{"formula": "S2 Sc3 Se1", "sg": "P-3m1", "xc": "r2SCAN, harmonic", "lowest zone-centre optical mode frequency calculated with r2SCAN (negative if imaginary) [1/cm]": 139, "max. phonon frequency at q = 0 (r2SCAN, without NAC) [1/cm]": 319, "lowest cell-doubling phonon frequency (r2SCAN, negative if imaginary) [1/cm]": 69, "r²SCAN minimum phonon frequency (negative if imaginary, otherwise set to 0) [1/cm]": 0, "maximum phonon wavenumber at the r2SCAN level [1/cm]": 326, "mean phonon wavenumber at the r²SCAN level [1/cm]": 200}
{"formula": "chalcopyrite AgAlS2", "case": "temperature: 300", "xc": "HSE06", "largest principal value of the lattice thermal conductivity tensor at 300 K (HSE06, phonon BTE) [W/mK]": 1.50, "isotopically pure mean κL at 300 K (HSE06, BTE) [W/mK]": 1.46, "τ_4ph⁻¹/τ_tot⁻¹ for heat-carrying phonons at T = 300 K (HSE06, Boltzmann equation) [%]": 27.9, "thermal-conductivity-weighted median phonon mean free path at 300 K from HSE06 BTE calculations [nm]": 26.9, "κL along a at 300 K (HSE06, BTE) [W/mK]": 1.50, "phononic thermal conductivity κph parallel to the crystallographic b axis at 300 K from the BTE at the HSE06 level [W/mK]": 1.50}
{"formula": "Ge2 Si1 Sn1", "sg": "P-4m2", "xc": "r2SCAN", "V/N [A^3/atom]": 25}
{"formula": "Cl1 Co1 Se1", "sg": "C2/m", "case": "gap: G0W0, wavelength: 193, thickness: 500", "xc": "an independent-particle absorption spectrum (r2SCAN+rVV10, shifted to G0W0's gap)", "calculated blueshift of the optical absorption onset from the electronic band gap [eV]": 0.11, "index of refraction at 193 nm": 1.57, "double refraction for 193 nm light": 0.375}
{"formula": "K1 S2 Sb1", "sg": "P21/c", "xc": "r2SCAN+rVV10", "enthalpy of formation [eV/atom]": -0.8}
{"formula": "double perovskite Ba2MnMoO6", "sg": "Fm-3m", "case": "element: Mn", "xc": "PBEsol+U+V (U and V by linear response)", "largest atomic magnetic moment from PBEsol+U+V [μ_B]": 4.24}
{"formula": "Bi2 Mn1 Se4", "sg": "C2/m", "xc": "r2SCAN+rVV10", "total magnetic moment per atom [μB per atom]": 0.0}
{"formula": "Mn2 O7 Sm2", "sg": "Fd-3m", "xc": "r2SCAN", "compression modulus [GPa]": 205}
{"formula": "Ge4 Pd3", "sg": "R-3m", "xc": "r2SCAN", "V/N [A^3/atom]": 17}
{"formula": "Ba1 Hg2 Mg3", "sg": "C2/m", "xc": "PBEsol", "intrinsic resistivity at 300 K [μΩ cm]": 49}
{"formula": "Ir8 La3 Li1", "sg": "R3m", "xc": "r2SCAN", "ρ [g/cm3]": 14.73, "energy relative to competing phases [meV per atom]": 34, "cohesive energy per atom [eV/atom]": 6.47, "DOS(EF) [per eV per atom]": 0.99}
{"formula": "Zr4Zn2O", "sg": "Fd-3m", "case": "(111) surface", "xc": "r2SCAN", "surface energy σ [J m⁻²]": 1.8}
{"formula": "Cu3 K1 Te2", "sg": "C2/m", "xc": "HSE06", "calculated Eg^dir [eV]": 1.14}
{"formula": "Al4 Ta2 Y1", "sg": "I4/mmm", "xc": "anisotropic Eliashberg theory in r2SCAN", "Tc within anisotropic Migdal-Eliashberg theory at the r2SCAN level [K]": 0.0}
{"formula": "Hf3 Si2", "sg": "P4/mbm", "xc": "r2SCAN", "total magnetic moment per atom [μB per atom]": 0.0}
{"formula": "Dy2 Mg1 O6 Ti1", "sg": "P21/c", "xc": "PBEsol", "V/N [A^3/atom]": 11}
{"formula": "Fe4CoSi", "sg": "P4/mmm", "xc": "r2SCAN", "V/N [A^3/atom]": 11}
{"formula": "Te3 Y2", "sg": "Fddd", "xc": "r2SCAN+rVV10", "total magnetic moment per atom [μB per atom]": 0.0}
{"formula": "SrZn2O3", "sg": "Immm", "xc": "PBE0", "ε∞": 3.85, "lowest Γ-point optical vibrational wavenumber [1/cm]": 95, "wavenumber of the highest vibrational mode at the Brillouin zone center with TO–LO splitting [1/cm]": 658}
{"formula": "Gd2 I2 Si1 (0001)", "sg": "P-3m1", "xc": "r2SCAN", "E_vac − E_VBM [eV]": 4.9}
{"formula": "Cd1 Mg2 Se5 Zn2", "sg": "Imm2", "xc": "AMSET without the carriers' screening of phonons (r2SCAN's bands fitted to HSE06's, with spin-orbit coupling)", "n-type carrier mobility at 900 K computed with AMSET [cm² V⁻¹ s⁻¹]": 54, "(S²σ)_max (n-type, T = 900 K, AMSET) [μW/(cm K²)]": 4.3, "AMSET-predicted Seebeck coefficient α at 900 K for 10¹⁹ cm⁻³ electron doping [μV/K]": -222, "maximum figure of merit zT under electron doping at 900 K using an assumed lattice thermal conductivity": 0.31, "second-best-axis μn at 900 K computed with AMSET [cm² V⁻¹ s⁻¹]": 52, "intrinsic electron–polar-phonon scattering rate at 900 K [per ps]": 161.3}
{"formula": "K1 Sb1 Zn1", "sg": "P-6m2", "xc": "HSE06 with spin-orbit coupling where it matters, over all directions", "electron effective mass m* [m_e]": 0.28}
{"formula": "rhombohedral YOF", "sg": "R-3m", "xc": "HSE06", "κL along a at 300 K (HSE06, BTE) [W/mK]": 7.04, "phononic thermal conductivity κph parallel to the crystallographic b axis at 300 K from the BTE at the HSE06 level [W/mK]": 7.04, "c-axis κl at T = 300 K obtained by solving the BTE at the HSE06 level [W/mK]": 4.61, "thermal-conductivity-weighted median phonon mean free path at 300 K from HSE06 BTE calculations [nm]": 16.7, "isotopically pure mean κL at 300 K (HSE06, BTE) [W/mK]": 6.23, "τ_4ph⁻¹/τ_tot⁻¹ for heat-carrying phonons at T = 300 K (HSE06, Boltzmann equation) [%]": 7.0}
{"formula": "Hf1 Mo1 P1", "sg": "P-62m", "xc": "r2SCAN", "enthalpy of formation [eV/atom]": -1.0}
{"formula": "Al1 F5 K2 (100)", "sg": "P4/mmm", "xc": "r2SCAN", "remark": "may be polar", "surface energy σ [J m⁻²]": 1.3}
{"formula": "As2 Rb2 Sn1", "sg": "Ibam", "xc": "r2SCAN", "calculated Eg^dir [eV]": 1.45}
{"formula": "As4 Fe1", "sg": "C2/m", "xc": "r2SCAN", "enthalpy of formation [eV/atom]": -0.1}
{"formula": "Al1 Ga1 N2 (110)", "sg": "Pna21", "xc": "r2SCAN", "surface energy σ [J m⁻²]": 2.2}
{"formula": "NiSi2", "sg": "Fm-3m", "xc": "r2SCAN", "enthalpy of formation [eV/atom]": -0.3, "experiment": "formation enthalpy -20.7 kcal/mol (CaF2 type)"}
{"formula": "O26 Pb11 Ta5", "sg": "C2/m", "xc": "r2SCAN", "V/N [A^3/atom]": 15}
{"formula": "Ag2 Cr1 O2", "sg": "P-3m1", "xc": "HSE06", "enthalpy of formation [eV/atom]": -1.2}
{"formula": "Co1 Fe6 Ge1", "sg": "R-3m", "xc": "r2SCAN", "total magnetic moment per atom [μB per atom]": 2.2}